transition-state theory on ωB97M-V//r2SCAN+rVV10 gives the etch step (*O)2SiF2 + HF(g) + NH3(g) → (*O)SiF3 + *OH + NH3(g) (HF breaking the Si-O back bond, with NH3 as the proton's relay; once the site has reacted with 1 HF) on amorphous SiO2 surface with an OH density of 4.1 nm⁻² (at a site where one Si atom starts bonded to F at 1.57, F at 1.58, O at 1.59, O at 1.61 Å, 1.45 nm² cell) (remark: r2SCAN+rVV10 missed its lab check on barriers; a higher saddle may lie on the way; one patch of a glass that a learned potential made; one site of one small amorphous model; the products lie above the transition state; the surface is metastable, as it has a lower form) a log10 of the rate constant (s⁻¹) from the adsorbed state at 25 °C of 2.8, a log10 of the rate constant (s⁻¹) from the adsorbed state at 250 °C of 6.9 and a log10 of the rate constant (s⁻¹) from the adsorbed state at 600 °C of 9.1.
transition-state theory on HSE06-D3(BJ)//r2SCAN+rVV10 with a CCSD(T) cluster correction gives the reaction SiH3CH3(g) → SiH2CH3* + H* (dissociative adsorption) at the two atoms of one dimer (bare Si and bare Si) on otherwise Cl-covered Si(001)-2×1 (2.36 nm² cell) (remark: r2SCAN+rVV10 missed its lab check on barriers) a log10 of the rate constant in s⁻¹ from the adsorbed state at 800 °C of 10.8 and a log10 of the rate constant in s⁻¹ from the adsorbed state at 1000 °C of 11.1.
transition-state theory on RPBE//r2SCAN+rVV10 predicts that the reaction SiH2CH3* → SiH* + CH4(g) (elimination from an adsorbed fragment; the group's CH3 leaves with one of its own H atoms) at two bonded surface atoms (Ge-SiH2CH3 and Ge-H) on H-covered Si(110) surface, apart from the reacting sites (1.25 nm² cell) (remark: not checked against measurements) has a log10 k (s⁻¹) for barrier crossing from the initial state of the path, 400 °C of -5.8, a log10 k (s⁻¹) for barrier crossing from the initial state of the path, 600 °C of -1.3, a log10 k (s⁻¹) for barrier crossing from the initial state of the path, 800 °C of 1.5 and a log10 k (s⁻¹) for barrier crossing from the initial state of the path, 1000 °C of 3.4.